DFT results

* Hf₂ZrSe₄S₂, 2D slab: PBEsol (remark: doubtful: the cell and its end members may not have kept one structure) energy of mixing from Hf2ZrSe6 and Hf2ZrS6 as such sheets -0.576 meV/atom